DFT results

Compound & Space group & Functional & Remark & ΔEf [eV atom⁻¹] \\
\hline
Li4OBrI & I4mm & DFT (PBEsol) & - & -1.67 \\
Ba2CN2Cl2 & C2/m & SG4 & - & -1.57 \\
LiHfIrSi & F-43m & PET-MAD-S 1.6+D3(BJ) (machine-learned potential) & - & -0.77 \\
Ni2CuSi & I4/mmm & DFT-LDA & doubtful: it includes the strain energy of another functional's geometry & -0.41 \\